Simulation summary

Crystal; Symmetry; expt.; Theory; Result
Zr2Al3; Fdd2; -; r2SCAN meta-GGA; volume 18.6 A^3/atom
Au2Ga2Te; #139; -; DFT (PBEsol); "ρ_calc 11.02 g/cc; total density of states (TDOS) at EF 0.39 per eV per atom"
potassium chlorate (KClO3); #160; KClO3 (monoclinic, P21/m): formation enthalpy -93.5 kcal/mol (298 K); HSE06 hybrid DFT; ΔHf -0.68 eV per atom
CuIn2P5; #82; -; HSE06 hybrid DFT; calculated bandgap 1.14 eV
ReZn; #194; -; r2SCAN meta-GGA; magnetization M 0.00 μB/atom
LiPdCuSb; F-43m; -; r2SCAN meta-GGA; ΔHf -0.39 eV per atom
LiSbP2Se6; #163; -; G0W0 with spin-orbit coupling; calculated bandgap 2.15 eV
PbAl2S4; #79; -; HSE06 hybrid DFT; calculated minimum direct energy gap 3.31 eV